| crystal | symmetry | functional | result |
|---|---|---|---|
| LaCuZn2 | Cmcm | r2SCAN | resistivity–mean free path product along the worst axis 22.3 ×10⁻¹⁶ Ω m² |
| V3NiAu | I4mm | r2SCAN | resistivity–mean free path product along the worst axis 35.6 ×10⁻¹⁶ Ω m² |
| La2Rh3Sn | R-3m | r2SCAN | resistivity–mean free path product along the worst axis 17.6 ×10⁻¹⁶ Ω m² |
| EuAgAs | P6_3/mmc | r2SCAN | resistivity–mean free path product along the worst axis 303 ×10⁻¹⁶ Ω m²; spin polarization of the current 100 % |
| Sc4Mg3Co | P4/mmm | r2SCAN | resistivity–mean free path product along the worst axis 42.3 ×10⁻¹⁶ Ω m²; spin polarization of the current 31 % |
| Zr2Pd4Au3 | C2/m | r2SCAN | resistivity–mean free path product along the worst axis 23.5 ×10⁻¹⁶ Ω m² |
| K3PaPu2S6 | C2/m | r2SCAN+rVV10 | resistivity–mean free path product along the worst axis 651 ×10⁻¹⁶ Ω m²; spin polarization of the current 100 % |
| Y2Ga3Al | Cm | r2SCAN | resistivity–mean free path product along the worst axis 22.5 ×10⁻¹⁶ Ω m² |
| Nb2FePt | P4/mmm | r2SCAN | resistivity–mean free path product along the worst axis 14.0 ×10⁻¹⁶ Ω m²; spin polarization of the current 21 % |
| MgCo2Sn4 | R-3m | r2SCAN | resistivity–mean free path product along the worst axis 46.3 ×10⁻¹⁶ Ω m² |
| Ca4N4Se | Pnma | r2SCAN | resistivity–mean free path product along the worst axis 51.7 ×10⁻¹⁶ Ω m² |
| Mg5AgAu6 | Immm | r2SCAN | resistivity–mean free path product along the worst axis 12.1 ×10⁻¹⁶ Ω m² |